Simulation summary

We ran HSE06 hybrid DFT on the (001) surface of Sn2P2Se6 (space group P21/c) (ending in Se over Sn, from the bulk band edges) and found that its electron affinity χ is 3.99 eV.
We ran r2SCAN meta-GGA on Nb4O15Sr5(10-10) surface (space group P-3c1) (O termination above Sr2NbO2, from the bulk band edges) and found that its electron affinity χ is 2.77 eV.
We ran r2SCAN meta-GGA on Cu3PSSe3(001) surface (space group Cm) (a half-occupied layer of Cu termination above 2 Se, from the bulk band edges) and found that its electron affinity χ is 4.10 eV.
When Bi2O10Se3(310) surface (space group C2/c) (Bi termination above BiO3, from the bulk band edges) is calculated with HSE06 hybrid DFT, the electron affinity χ is 2.37 eV.